Simulation summary

Calculations on Hg₆GeTe₄S₄ (F4̄3m) with r2SCAN+rVV10 yield an incompressibility of 40 GPa. With r2SCAN meta-GGA, we obtain for Zn4Be13S16 (C2) an incompressibility of 79 GPa. With r2SCAN+rVV10, we obtain for Nb3TeI3Cl4 (P3m1) an incompressibility of 26 GPa. Calculations on In₃Se₄ (R3̄m) with r2SCAN+rVV10 yield an incompressibility of 41 GPa.